DFT results

hexagonal LaAgO₂ (P6₃/mmc), (112̄0) surface, outermost layer LaAgO₂, subsurface LaAgO₂, from the bulk band edges | HSE06 | electron affinity χ: 1.0 eV
triclinic C₁₄H₂₀CoCuN₄O₁₂ (P1̄), (100) surface, outermost layer O, subsurface H and HO | r²SCAN+rVV10 | surface formation energy: 0.3 J m⁻²
Sr2ZnSi2O7 (P-421m), (110) surface, ending in SiO over 2 O, from the bulk band edges | r2SCAN | valence band maximum below the vacuum level: 6.7 eV
α-quartz GeO₂, interstitial W (Wᵢ) diffusion, q=+2 | RPA+ on r²SCAN's orbitals (remark: r2SCAN's barrier changed by +0.51 eV from the smaller supercell to the larger, so it may not be converged in the cell's size; In r2SCAN a form with the displaced host atom further from the guest, or the host further rearranged, lies up to 0.1 eV below the lowest compact form; this method missed its lab check) | migration energy along the [0 0 1] direction: 1.53 eV
monoclinic Ag₂Ga₂TeSe₃ (C2), Si_Ga, in the growth that favours it most | r²SCAN+rVV10 with HSE06 band edges | midgap formation energy: 0.54 eV
triclinic Ag₂Cr₂O₇ (P1̄), (101̄) surface, outermost layer O (out of CrO), subsurface O, O, Cr (out of CrO) and CrO, from the bulk band edges | HSE06 | valence band maximum below the vacuum level: 8.2 eV
trirutile MgTa₂O₆, Mg_Ta | r²SCAN with HSE06 band edges (remark: further charges may be stable) | number of unpaired electrons (q = -2): 1 | number of unpaired electrons (q = -3): 0.00
rutile SnO₂, O diffusion via vacancies, q=+2 | CCSD(T) embedded in RPA+ (remark: not checked against measurements) | E_m (shortest jump, 2.61 Å): 0.96 eV